Simulation summary

[isotropic Eliashberg theory in PBEsol] PrIr3B2 (P6/mmm, hexagonal): Tc (isotropic Migdal–Eliashberg) = 3.2 K
[isotropic Eliashberg theory in r²SCAN] Ti5Sn3O (P63/mcm): Tc (isotropic Migdal–Eliashberg) = 0.3 K
[isotropic Eliashberg theory in r²SCAN] Zr2NbC2 (C2/m, monoclinic): Tc (isotropic Migdal–Eliashberg) = 0.6 K
[isotropic Eliashberg theory in r²SCAN] Sc3SbSe2 (C2/c): Tc (isotropic Migdal–Eliashberg) = 0.9 K